Calculated properties

HSE06-D3(BJ)//r2SCAN+rVV10 predicts that the reaction O-H* + Ta(NtBu)(NMe2)3 → O-Ta(NtBu)(NMe2)2* + HNMe2 (first ligand exchange) on low-cristobalite SiO₂(101) carrying 4.9 single (Q³) SiOH groups per 100 Å² (slab area 1.63 nm² per cell) has a theoretical thin-slab band gap including surface states before the reaction of 7.76 eV, a vacuum-aligned highest occupied eigenvalue of the initial slab of -9.20 eV, a lowest unoccupied energy level of the starting slab with respect to vacuum of -1.44 eV, a theoretical electronic gap of the thin slab model with its surface states in the TS structure of 5.04 eV, a theoretical band gap of the thin slab after the reaction step (surface states included, any gas-phase product removed) of 5.21 eV and a slab HOMO energy vs. vacuum after reaction (any gas-phase product removed) of -6.06 eV.
HSE06-D3(BJ)//r2SCAN+rVV10 gives the reaction N-H* + Si3H8 → N-SiH2(SiH3)* + SiH4 (first ligand exchange) on β-Si3N4(0001) with 6.0 NH2 and 6.0 NH per nm² (1.50 nm² cell) (remark: the saddle covers only part of the step) a theoretical electronic gap of the thin slab model with its surface states in the TS structure of 3.94 eV.
r2SCAN+rVV10 predicts that the etch step *OH + *OH → *O + H2O(g) (H2O forming from OH and a neighbouring OH; once the site has reacted with 2 HBr) on bare C-type (bixbyite) In₂O₃(111) (supercell cross-section 1.78 nm²) (remark: the initial surface may have a lower form) has a theoretical band gap of the thin slab before the reaction step, including surface states of 1.42 eV.
HSE06-D3(BJ)//r2SCAN+rVV10 predicts that the etch step NF3(g) → F (on 1 Ga) + NF2 (on 1 Sb) (NF3 breaking its N-F bond) on bare GaSb(110) slab (supercell cross-section 1.58 nm²) (remark: its k-points omit Γ, so the gap may be too wide) has a theoretical band gap of the thin slab before the reaction step, including surface states of 1.67 eV, a pre-reaction highest occupied energy level of the slab with respect to vacuum of -5.24 eV, a pre-reaction lowest unoccupied energy level of the slab with respect to vacuum of -3.57 eV, a theoretical thin-slab bandgap (transition state, surface states included) of 1.44 eV and a theoretical bandgap of the thin slab with surface states in the adsorbed-product configuration of 1.57 eV.